DFT results

crystal & symmetry & system & lab value & theory & remark & result \\
\hline
Zn2In2GaGe & P1 & - & - & r2SCAN meta-GGA & - & calculated E_g 0.0 eV \\
Sc4CSb2 & I4/mmm & Sn substituting for Sb, 1 in 10 & - & r²SCAN+SOC & - & density of states within about 0.4 eV of the Fermi energy 0.710 states/eV per atom \\
double perovskite AgAuCl6Cs2 (1 0 0) & I4/mmm & 14.4 Å thin film & - & DFT-LDA & doubtful: it includes the strain energy of another functional's geometry & specific surface energy 0.3 J/m^2 \\
S2SiSnY4 & I-4m2 & - & - & r2SCAN meta-GGA & - & density of states within about 0.4 eV of the Fermi energy 0.217 states/eV per atom; isotropic shear modulus μ (Hill approximation) 48.38 GPa; polycrystalline Young's modulus (Hill) 119.0 GPa; E_mix (ref. Y2SiS and Y2SnS, both I41/amd) 18.06 meV per atom; Poisson's ratio (Voigt–Reuss–Hill average) 0.229; polycrystalline longitudinal sound velocity 5.374 km s⁻¹ \\
L12 Mn3Sb (1 1 1) & - & 8.7 Å thin film & - & HSE06 hybrid DFT & - & calculated E_g 0.0 eV \\
MnNa2Se4Sn & P-4 & neutral copper interstitial, 32-atom host supercell & - & HSE06 hybrid DFT & doubtful & net spin magnetization integrated over the cell 1 μB \\
Cu2Pd3 (0 0 1) & P4/mmm & 9.0 Å thin film & - & HSE06 hybrid DFT & - & electron work function 5.1 eV \\
SbSc5Se5 & C2/m & - & - & r²SCAN+SOC & doubtful: it includes the strain energy of another functional's geometry & formation energy -1.8 eV per atom \\
BaCuGa2 (0 0 1) & Cmcm & 3.5 Å thin film & - & HSE06 hybrid DFT & - & density of states within about 0.2 eV of the Fermi energy 0.736 states/eV per atom \\
LiFeC2O6 & R-3 & - & - & r2SCAN meta-GGA & not the ground state & lattice parameter along the a axis 4.629 Å; unit-cell parameter c 14.93 Å \\
Ga2Mg (1 1 0) & I4/mmm & 6.4 Å thin film & - & DFT (PBEsol) & doubtful & density of states within about 0.2 eV of the Fermi energy 0.397 states/eV per atom \\
PtRh7 & Fm-3m & silver-for-platinum substitution, 1-in-4 replacement & - & r2SCAN meta-GGA & - & ΔE_sub 1.3 eV \\
wurtzite-stannite copper zinc silicon selenide & - & tellurium-for-selenium substitution (site 3 of 3), 1-in-16 replacement & undoped Cu2ZnSiSe4 (orthorhombic, wurtzite-derived, Pmn21): band gap 2.2 eV & DD-r²SCANH & - & calculated largest spacing between adjacent energy levels near the Fermi level 1.760 eV; calculated energy of the lowest unoccupied state relative to the highest occupied state 1.760 eV \\
Hf2S3Se & P3m1 & tantalum-for-hafnium substitution (site 4 of 4), 1-in-12 replacement & - & B3LYP & - & calculated largest spacing between adjacent energy levels near the Fermi level 0.607 eV; calculated energy of the lowest unoccupied state relative to the highest occupied state 0.000 eV \\
PdPt9Ti2 & P4/mmm & - & - & SCAN+rVV10 & - & density of states within about 0.4 eV of the Fermi energy 0.722 states/eV per atom \\
SeSr6Te5 & C2/m & - & - & r2SCAN meta-GGA & - & m_h* (harmonic average over directions) 0.397 m_0 \\
GaSnBi & I4mm & - & - & PET-OMat-S (machine-learned potential) & - & incompressibility 46 GPa \\
Be2Hf & P6/mmm & Sc substituting for Hf, 1 in 12 & - & r2SCAN meta-GGA & - & ΔE_sub 0.4 eV \\
AlSiO3 & P-31m & - & - & DFT (PBEsol) & - & formation energy -2.8 eV per atom \\
Al3PtRu2 & Cmmm & neutral aluminum vacancy (14-fold site), 24-atom cell, chemical potentials of the pure elements & - & HSE06 hybrid DFT & doubtful: it includes the strain energy of another functional's geometry & E_f 5.4 eV \\
HfS2Se6Sn3 & P2/m & phosphorus-for-sulfur substitution, 1-in-4 replacement & - & MACE-MPA-0+D3(BJ) (machine-learned potential) & - & ΔE_sub 1.8 eV \\
SrRh6GeAs3 & P-6m2 & neutral As-on-Rh antisite (12-fold site), 33-atom cell, from the pure elements & - & HSE06 hybrid DFT & doubtful: it includes the strain energy of another functional's geometry & E_f 2.4 eV \\
Ag2GeHgTe4 & I-42m & - & - & PET-OMAD-S+D3(BJ) (machine-learned potential) & - & incompressibility 51 GPa \\
Nb3Si2 (1 0 1) & P4/mbm & 9.3 Å thin film & - & r2SCAN meta-GGA & - & specific surface energy 2.6 J/m^2 \\